Computed values

r2SCAN+rVV10 gives tetragonal InAlTe2 (indium aluminum telluride) (space group #122) a formation energy of -0.36 eV per atom.
r²SCAN gives cubic Pd-Ti-In compound Pd2TiIn (space group #225) an absorption of a small sphere in water (400 to 700 nm) of 15 μm²/μm³ and an absorption of a small sphere in water (700 to 1350 nm) of 6.9 μm²/μm³.
r²SCAN gives orthorhombic Y-Co-Ga compound YCoGa2 (space group #62) an electrons per atom (filled shells, Y 4d) of 2.1, a band centre from the Fermi level (filled shells, Y 4d) of -2.52 eV, an electrons per atom (filled shells, Co 3d) of 7.9, a band centre from the Fermi level (filled shells, Co 3d) of -1.80 eV, an electrons per atom (filled shells, Ga 4s) of 1.1 and a band centre from the Fermi level (filled shells, Ga 4s) of -6.86 eV.
r²SCAN predicts that double perovskite NbEuBa2O6 (space group #225) has an effective density of valence states at 300 K of 1.2e+20 per cm³, a distance to the next valence band of its spin of 0.00 eV and a distance to the valence top of the other spin of 0.79 eV.
r²SCAN predicts that monoclinic SnY6Se3S2 (space group #12) has an absorption of a small sphere in water (400 to 700 nm) of 27 μm²/μm³ and an absorption of a small sphere in water (700 to 1350 nm) of 14 μm²/μm³.
r2SCAN+U gives tetragonal Mg14MnVO16 (magnesium manganese vanadium oxide) (space group #123) an electrons per atom (filled shells, Mn 3d) of 5.2, a band centre from the valence band top (filled shells, Mn 3d) of -3.57 eV, an electrons per atom (filled shells, V 3d) of 3.6, a band centre from the valence band top (filled shells, V 3d) of -1.08 eV, an electrons per atom (filled shells, O 2p) of 5.5 and a band centre from the valence band top (filled shells, O 2p) of -4.97 eV.
r²SCAN predicts that ScMgRh2 (space group P4/mmm) has a states at the Fermi level of 0.36 per eV per atom.
r²SCAN gives ThMgZn4 (space group P6/mmm) a colour CIELAB (L*) of 82, a colour CIELAB (a*) of 0.00, a colour CIELAB (b*) of 0.00 and a colour CIELAB (C*) of 0.00.
HSE predicts that monoclinic FeNbTe2 (iron niobium telluride) (space group #14) has a theoretical band gap of 0.00 eV.
r2SCAN + spin-orbit coupling predicts that cubic Hf-Mn compound Hf2Mn (space group #227) has an orbital moments (spins along c, Mn) of -0.045 μB and an orbital moments (spins along a, Mn) of -0.046 μB.
r2SCAN+rVV10 predicts that tetragonal NaTl2NbSe4 (sodium thallium niobium selenide) (space group #82) has a theoretical least direct gap of 2.05 eV and a theoretical band gap with spin-orbit coupling of 1.92 eV.
r²SCAN gives orthorhombic Ba-Pd-Ag compound BaPdAg2 (space group #63) a reflectance (450 nm) of 42 %, a reflectance (550 nm) of 45 %, a reflectance (633 nm) of 50 % and a reflectance (650 nm) of 51 %.